DFT results

potassium nickel phosphide (K$_2$NiP$_2$) (space group Cmcm, no. 63)
functional: r²SCAN+rVV10
density: 2.77 g/cm³
energy above competing phases: -31 meV/atom
cohesive energy: 3.35 eV/atom

scandium oxide (Sc$_5$O$_6$) (space group C2/m, no. 12)
functional: DFT-r2SCAN
density: 4.19 g/cm³
energy above competing phases: 82 meV/atom
cohesive energy: 6.81 eV/atom
states at Fermi level: 0.36 per eV per atom

Pd-Zn-In compound Pd$_5$Zn$_2$In$_2$ (space group P$\bar{3}$m1, no. 164)
functional: DFT-r2SCAN
density: 10.48 g/cm³
energy above competing phases: 101 meV/atom
cohesive energy: 3.63 eV/atom
states at Fermi level: 0.38 per eV per atom

Mg6Sn2NH (space group Fm-3m)
functional: DFT-r2SCAN
density: 3.90 g/cm³
energy above competing phases: 82 meV/atom
cohesive energy: 2.76 eV/atom
states at Fermi level: 0.03 per eV per atom

calcium rhenium boride (CaRe$_4$B$_4$) (space group P4$_2$/n, no. 86)
functional: DFT-PBEsol
density: 12.08 g/cm³
energy above competing phases: 30 meV/atom
states at Fermi level: 0.45 per eV per atom

BaCu3AuTe2 (space group P4/nmm)
functional: DFT-PBEsol
density: 8.60 g/cm³
energy above competing phases: 80 meV/atom
states at Fermi level: 0.11 per eV per atom

Mg$_3$Zr$_9$C$_2$N$_{10}$ (space group P$\bar{3}$m1, no. 164)
functional: DFT-r2SCAN
density: 6.16 g/cm³
energy above competing phases: 0 meV/atom
cohesive energy: 6.64 eV/atom
states at Fermi level: 0.13 per eV per atom

Rb$_2$TlCdGaSe$_4$ (space group P2$_1$2$_1$2$_1$, no. 19)
functional: DFT-r2SCAN
density: 5.02 g/cm³
energy above competing phases: 16 meV/atom
cohesive energy: 2.95 eV/atom